When a free-standing 1.06 nm diameter [111] nanowire of CoAl (space group Pm-3m) (38 atoms/cell, cell formula Al19Co19, 300 K, I ∥ wire axis) is calculated with r2SCAN on rescaled PBEsol geometries (remark: not checked against measurements), the ballistic Landauer conductance is 4.93 G₀, the ballistic conductance per unit area is 0.437 ×10¹⁵ S/m², the per-area ballistic conductance ratio (G/A)/(G/A)_bulk is 1.15, the conductivity normalised by its bulk value at the same constant τ is 0.779 and the relative contribution of the majority spin channel to the total ballistic conductance is 38 %.
When a free-standing 1.52 nm diameter [110] nanowire of Au (space group Fm-3m) (longitudinal transport at 300 K, 30 atoms per period) is calculated with PBEsol on rescaled r2SCAN geometries (remark: not checked against measurements), the ballistic Landauer conductance is 20.3 G₀, the ballistic conductance per unit area is 0.889 ×10¹⁵ S/m², the per-area ballistic conductance ratio (G/A)/(G/A)_bulk is 0.968 and the conductivity normalised by its bulk value at the same constant τ is 0.852.
When a free-standing 0.95 nm diameter [110] nanowire of MoSi2 (space group I4/mmm) (24 atoms per repeat, as Mo8Si16, 300 K, current along the wire) is calculated with RPBE on rescaled r2SCAN geometries (remark: not checked against measurements; partly reconstructed from the ideal cut; functionals differ widely on its moments; the k-mesh may miscount a channel), the ballistic Landauer conductance is 3.94 G₀, the ballistic conductance per unit area is 0.423 ×10¹⁵ S/m², the per-area ballistic conductance ratio (G/A)/(G/A)_bulk is 3.66 and the conductivity normalised by its bulk value at the same constant τ is 1.54.
When a free-standing 0.79 nm diameter [111] nanowire of TiN (space group Fm-3m) (38 atoms/cell, cell formula Ti19N19, 300 K, I ∥ wire axis) is calculated with PBEsol on rescaled r2SCAN geometries (remark: not checked against measurements; the k-mesh may miscount a channel), the ballistic conductance at -0.2 eV relative to the Fermi level is 1.49 G₀, the ballistic conductance at -0.1 eV relative to the Fermi level is 1.10 G₀, the ballistic conductance at +0.1 eV relative to the Fermi level is 2.88 G₀ and the ballistic conductance at +0.2 eV relative to the Fermi level is 2.09 G₀.
We ran PBEsol + non-self-consistent spin-orbit coupling on rescaled r2SCAN geometries on a free-standing 0.43 nm diameter [100] nanowire of RhSi (space group Pnma) (6 atoms/cell, cell formula Rh3Si3, 300 K, I ∥ wire axis) (remark: not checked against measurements; partly reconstructed from the ideal cut) and found that its ballistic Landauer conductance is 1.00 G₀, its ballistic conductance per unit area is 0.528 ×10¹⁵ S/m², its per-area ballistic conductance ratio (G/A)/(G/A)_bulk is 4.48 and its conductivity normalised by its bulk value at the same constant τ is 11.7.
We ran RPBE on rescaled r2SCAN geometries on a free-standing 0.42 nm diameter [111] nanowire of PtAl (space group P213) (8 atoms/cell, cell formula Al4Pt4, 300 K, I ∥ wire axis) (remark: not checked against measurements; partly reconstructed from the ideal cut; gapped, so only thermal carriers conduct and the value is very unsure) and found that its ballistic Landauer conductance is 0.0007 G₀, its ballistic conductance per unit area is 0.0004 ×10¹⁵ S/m², its per-area ballistic conductance ratio (G/A)/(G/A)_bulk is 0.0017 and its conductivity normalised by its bulk value at the same constant τ is 0.0005.
When a free-standing 0.81 nm diameter [100] nanowire of NbAs (space group I41md) (10 atoms/cell, cell formula Nb5As5, 300 K, I ∥ wire axis) is calculated with PBEsol + non-self-consistent spin-orbit coupling on rescaled r2SCAN geometries (remark: not checked against measurements; very sensitive to the Fermi level), the ballistic conductance at -0.2 eV relative to the Fermi level is 3.07 G₀, the ballistic conductance at -0.1 eV relative to the Fermi level is 2.05 G₀, the ballistic conductance at +0.1 eV relative to the Fermi level is 3.68 G₀ and the ballistic conductance at +0.2 eV relative to the Fermi level is 3.97 G₀.
When a free-standing 1.26 nm diameter [100] nanowire of Mo (space group Im-3m) (longitudinal transport at 300 K, 25 atoms per period) is calculated with PBEsol on rescaled r2SCAN geometries (remark: not checked against measurements), the ballistic Landauer conductance is 24.3 G₀, the ballistic conductance per unit area is 1.54 ×10¹⁵ S/m², the per-area ballistic conductance ratio (G/A)/(G/A)_bulk is 1.17 and the conductivity normalised by its bulk value at the same constant τ is 0.755.
We ran RPBE on rescaled r2SCAN geometries on a free-standing 0.42 nm diameter [100] nanowire of NiSi (space group Pnma) (6 atoms/cell, cell formula Ni3Si3, 300 K, I ∥ wire axis) (remark: not checked against measurements; partly reconstructed from the ideal cut) and found that its ballistic conductance at -0.2 eV relative to the Fermi level is 1.35 G₀, its ballistic conductance at -0.1 eV relative to the Fermi level is 0.431 G₀, its ballistic conductance at +0.1 eV relative to the Fermi level is 0.792 G₀ and its ballistic conductance at +0.2 eV relative to the Fermi level is 1.85 G₀.
When a free-standing 0.65 nm diameter [001] nanowire of CuAl2 (space group I4/mcm) (11 atoms per repeat, as Al7Cu4, 300 K, current along the wire) is calculated with PBEsol on rescaled r2SCAN geometries (remark: not checked against measurements; partly reconstructed from the ideal cut), the ballistic Landauer conductance is 2.76 G₀, the ballistic conductance per unit area is 0.646 ×10¹⁵ S/m², the per-area ballistic conductance ratio (G/A)/(G/A)_bulk is 0.565 and the conductivity normalised by its bulk value at the same constant τ is 0.368.
When a free-standing 0.57 nm diameter [100] nanowire of Mo2N (space group I41/amd) (9 atoms per repeat, as Mo6N3, 300 K, current along the wire) is calculated with RPBE on rescaled r2SCAN geometries (remark: not checked against measurements; partly reconstructed from the ideal cut; gapped, so only thermal carriers conduct and the value is very unsure), the ballistic Landauer conductance is 0.0697 G₀, the ballistic conductance per unit area is 0.0210 ×10¹⁵ S/m², the per-area ballistic conductance ratio (G/A)/(G/A)_bulk is 0.0228 and the conductivity normalised by its bulk value at the same constant τ is 0.0068.
When a free-standing 0.63 nm diameter [110] nanowire of Rh (space group Fm-3m) (longitudinal transport at 300 K, 6 atoms per period) is calculated with PBEsol on rescaled r2SCAN geometries (remark: not checked against measurements; functionals differ widely on its moments), the ballistic conductance at -0.2 eV relative to the Fermi level is 8.00 G₀, the ballistic conductance at -0.1 eV relative to the Fermi level is 8.01 G₀, the ballistic conductance at +0.1 eV relative to the Fermi level is 6.06 G₀ and the ballistic conductance at +0.2 eV relative to the Fermi level is 5.85 G₀.
We ran PBEsol on rescaled r2SCAN geometries on a free-standing 0.61 nm diameter [100] nanowire of Cu (space group Fm-3m) (longitudinal transport at 300 K, 9 atoms per period) (remark: not checked against measurements) and found that its ballistic conductance at -0.2 eV relative to the Fermi level is 3.16 G₀, its ballistic conductance at -0.1 eV relative to the Fermi level is 4.61 G₀, its ballistic conductance at +0.1 eV relative to the Fermi level is 5.98 G₀ and its ballistic conductance at +0.2 eV relative to the Fermi level is 6.01 G₀.
We ran PBEsol on rescaled r2SCAN geometries on a free-standing 1.02 nm diameter [110] nanowire of NiSi2 (space group Fm-3m) (24 atoms/cell, cell formula Ni8Si16, 300 K, I ∥ wire axis) (remark: not checked against measurements) and found that its ballistic Landauer conductance is 6.11 G₀, its ballistic conductance per unit area is 0.576 ×10¹⁵ S/m², its per-area ballistic conductance ratio (G/A)/(G/A)_bulk is 0.987 and its conductivity normalised by its bulk value at the same constant τ is 1.00.
When a free-standing 1.27 nm diameter [2-1-10] nanowire of Co (space group P63/mmc) (30 atoms per repeat, 300 K, current along the wire) is calculated with r2SCAN on rescaled PBEsol geometries (remark: not checked against measurements; the k-mesh may miscount a channel), the ballistic Landauer conductance is 19.8 G₀, the ballistic conductance per unit area is 1.19 ×10¹⁵ S/m², the per-area ballistic conductance ratio (G/A)/(G/A)_bulk is 1.12, the conductivity normalised by its bulk value at the same constant τ is 1.12 and the relative contribution of the majority spin channel to the total ballistic conductance is 50 %.
We ran DFT (r2SCAN) on a free-standing 1.84 nm diameter [100] nanowire of RhAl (space group Pm-3m) (60 atoms/cell, cell formula Al30Rh30, 300 K, I ∥ wire axis) (remark: not checked against measurements) and found that its ballistic conductance at -0.2 eV relative to the Fermi level is 20.0 G₀, its ballistic conductance at -0.1 eV relative to the Fermi level is 16.4 G₀, its ballistic conductance at +0.1 eV relative to the Fermi level is 16.2 G₀ and its ballistic conductance at +0.2 eV relative to the Fermi level is 18.0 G₀.
When a free-standing 0.49 nm diameter [0001] nanowire of Ru (space group P63/mmc) (6 atoms per repeat, 300 K, current along the wire) is calculated with RPBE on rescaled r2SCAN geometries (remark: not checked against measurements), the ballistic conductance at -0.2 eV relative to the Fermi level is 4.11 G₀, the ballistic conductance at -0.1 eV relative to the Fermi level is 3.62 G₀, the ballistic conductance at +0.1 eV relative to the Fermi level is 3.99 G₀ and the ballistic conductance at +0.2 eV relative to the Fermi level is 3.99 G₀.
When a free-standing 0.49 nm diameter [110] nanowire of IrAl (space group Pm-3m) (6 atoms/cell, cell formula Al3Ir3, 300 K, I ∥ wire axis) is calculated with PBEsol on rescaled r2SCAN geometries (remark: not checked against measurements; functionals differ widely on its moments; its moments gain little, and may vanish with more k-points), the ballistic conductance at -0.2 eV relative to the Fermi level is 1.78 G₀, the ballistic conductance at -0.1 eV relative to the Fermi level is 2.07 G₀, the ballistic conductance at +0.1 eV relative to the Fermi level is 2.88 G₀ and the ballistic conductance at +0.2 eV relative to the Fermi level is 2.98 G₀.
When a free-standing 0.48 nm diameter [100] nanowire of Mo3Al (space group Pm-3n) (6 atoms per repeat, as Al2Mo4, 300 K, current along the wire) is calculated with PBEsol + non-self-consistent spin-orbit coupling on rescaled r2SCAN geometries (remark: not checked against measurements), the ballistic conductance at -0.2 eV relative to the Fermi level is 3.84 G₀, the ballistic conductance at -0.1 eV relative to the Fermi level is 3.99 G₀, the ballistic conductance at +0.1 eV relative to the Fermi level is 3.37 G₀ and the ballistic conductance at +0.2 eV relative to the Fermi level is 2.85 G₀.
When a free-standing 0.58 nm diameter [010] nanowire of IrSi (space group Pnma) (6 atoms/cell, cell formula Ir3Si3, 300 K, I ∥ wire axis) is calculated with PBEsol on rescaled r2SCAN geometries (remark: not checked against measurements; its moments gain little, and may vanish with more k-points), the ballistic Landauer conductance is 2.15 G₀, the ballistic conductance per unit area is 0.642 ×10¹⁵ S/m², the per-area ballistic conductance ratio (G/A)/(G/A)_bulk is 0.926, the conductivity normalised by its bulk value at the same constant τ is 0.719 and the relative contribution of the majority spin channel to the total ballistic conductance is 52 %.
When a free-standing 1.26 nm diameter [110] nanowire of Pt (space group Fm-3m) (longitudinal transport at 300 K, 23 atoms per period) is calculated with r2SCAN on rescaled PBEsol geometries (remark: not checked against measurements), the ballistic Landauer conductance is 22.0 G₀, the ballistic conductance per unit area is 1.34 ×10¹⁵ S/m², the per-area ballistic conductance ratio (G/A)/(G/A)_bulk is 0.661 and the conductivity normalised by its bulk value at the same constant τ is 0.526.
We ran DFT (r2SCAN) on a free-standing 0.65 nm diameter [100] nanowire of Ta (space group Im-3m) (longitudinal transport at 300 K, 6 atoms per period) (remark: not checked against measurements) and found that its ballistic Landauer conductance is 7.70 G₀, its ballistic conductance per unit area is 1.82 ×10¹⁵ S/m², its per-area ballistic conductance ratio (G/A)/(G/A)_bulk is 1.03 and its conductivity normalised by its bulk value at the same constant τ is 0.991.
When a free-standing 1.65 nm diameter [100] nanowire of WSi2 (space group I4/mmm) (51 atoms/cell, cell formula W17Si34, 300 K, I ∥ wire axis) is calculated with RPBE on rescaled r2SCAN geometries (remark: not checked against measurements; functionals differ widely on its moments; the k-mesh may miscount a channel), the ballistic conductance at -0.2 eV relative to the Fermi level is 11.0 G₀, the ballistic conductance at -0.1 eV relative to the Fermi level is 11.1 G₀, the ballistic conductance at +0.1 eV relative to the Fermi level is 5.99 G₀ and the ballistic conductance at +0.2 eV relative to the Fermi level is 7.11 G₀.
We ran RPBE on rescaled r2SCAN geometries on a free-standing 0.94 nm diameter [111] nanowire of W (space group Im-3m) (longitudinal transport at 300 K, 12 atoms per period) (remark: not checked against measurements) and found that its ballistic conductance at -0.2 eV relative to the Fermi level is 9.04 G₀, its ballistic conductance at -0.1 eV relative to the Fermi level is 11.6 G₀, its ballistic conductance at +0.1 eV relative to the Fermi level is 10.8 G₀ and its ballistic conductance at +0.2 eV relative to the Fermi level is 12.4 G₀.
When a free-standing 1.21 nm diameter [100] nanowire of CoSi (space group P213) (48 atoms/cell, cell formula Co24Si24, 300 K, I ∥ wire axis) is calculated with PBEsol on rescaled r2SCAN geometries (remark: not checked against measurements; functionals differ widely on its moments; the k-mesh may miscount a channel), the ballistic Landauer conductance is 3.83 G₀, the ballistic conductance per unit area is 0.257 ×10¹⁵ S/m², the per-area ballistic conductance ratio (G/A)/(G/A)_bulk is 3.40, the conductivity normalised by its bulk value at the same constant τ is 2.27 and the relative contribution of the majority spin channel to the total ballistic conductance is 48 %.
We ran RPBE on rescaled r2SCAN geometries on a free-standing 1.21 nm diameter [2-1-10] nanowire of MoP (space group P-6m2) (26 atoms/cell, cell formula Mo13P13, 300 K, I ∥ wire axis) (remark: not checked against measurements; functionals differ widely on its moments; the k-mesh may miscount a channel) and found that its ballistic Landauer conductance is 7.18 G₀, its ballistic conductance per unit area is 0.475 ×10¹⁵ S/m², its per-area ballistic conductance ratio (G/A)/(G/A)_bulk is 0.785, its conductivity normalised by its bulk value at the same constant τ is 0.280 and its relative contribution of the majority spin channel to the total ballistic conductance is 39 %.
We ran DFT (r2SCAN) on a free-standing 2.1 nm diameter [111] nanowire of Al (space group Fm-3m) (longitudinal transport at 300 K, 151 atoms per period) (remark: not checked against measurements; the k-mesh may miscount a channel) and found that its ballistic Landauer conductance is 29.9 G₀, its ballistic conductance per unit area is 0.667 ×10¹⁵ S/m², its per-area ballistic conductance ratio (G/A)/(G/A)_bulk is 0.475 and its conductivity normalised by its bulk value at the same constant τ is 0.253.
When a free-standing 0.61 nm diameter [001] nanowire of Al3Ti (space group I4/mmm) (D022 structure, 16 atoms per repeat, as Al12Ti4, 300 K, current along the wire) is calculated with RPBE on rescaled r2SCAN geometries (remark: not checked against measurements; partly reconstructed from the ideal cut), the ballistic Landauer conductance is 1.19 G₀, the ballistic conductance per unit area is 0.306 ×10¹⁵ S/m², the per-area ballistic conductance ratio (G/A)/(G/A)_bulk is 0.626, the conductivity normalised by its bulk value at the same constant τ is 0.421 and the relative contribution of the majority spin channel to the total ballistic conductance is 45 %.
When a free-standing 0.44 nm diameter [001] nanowire of PtSi (space group Pnma) (6 atoms/cell, cell formula Pt3Si3, 300 K, I ∥ wire axis) is calculated with RPBE on rescaled r2SCAN geometries (remark: not checked against measurements; partly reconstructed from the ideal cut; gapped, so only thermal carriers conduct and the value is very unsure), the ballistic Landauer conductance is 0.0002 G₀, the ballistic conductance per unit area is 0.0001 ×10¹⁵ S/m², the per-area ballistic conductance ratio (G/A)/(G/A)_bulk is 0.0002 and the conductivity normalised by its bulk value at the same constant τ is 0.000.
We ran DFT (r2SCAN) on a free-standing 0.44 nm diameter [111] nanowire of ZrN (space group Fm-3m) (10 atoms per repeat, as Zr5N5, 300 K, current along the wire) (remark: not checked against measurements; magnetic here, unlike the bulk, perhaps spuriously; gapped, so only thermal carriers conduct and the value is very unsure) and found that its ballistic Landauer conductance is 0.000 G₀, its ballistic conductance per unit area is 0.000 ×10¹⁵ S/m², its per-area ballistic conductance ratio (G/A)/(G/A)_bulk is 0.000 and its conductivity normalised by its bulk value at the same constant τ is 0.000.
When a free-standing 0.82 nm diameter [110] nanowire of Ir (space group Fm-3m) (longitudinal transport at 300 K, 10 atoms per period) is calculated with RPBE on rescaled r2SCAN geometries (remark: not checked against measurements; functionals differ widely on its moments), the ballistic conductance at -0.2 eV relative to the Fermi level is 11.9 G₀, the ballistic conductance at -0.1 eV relative to the Fermi level is 12.5 G₀, the ballistic conductance at +0.1 eV relative to the Fermi level is 11.3 G₀ and the ballistic conductance at +0.2 eV relative to the Fermi level is 10.6 G₀.
We ran RPBE on rescaled r2SCAN geometries on a free-standing 1.84 nm diameter [100] nanowire of RuAl (space group Pm-3m) (60 atoms per repeat, as Al30Ru30, 300 K, current along the wire) (remark: not checked against measurements; functionals differ widely on its moments; the k-mesh may miscount a channel) and found that its ballistic Landauer conductance is 34.2 G₀, its ballistic conductance per unit area is 0.969 ×10¹⁵ S/m², its per-area ballistic conductance ratio (G/A)/(G/A)_bulk is 0.781, its conductivity normalised by its bulk value at the same constant τ is 0.565 and its fraction of the ballistic conductance carried by the more conductive spin channel is 50 %.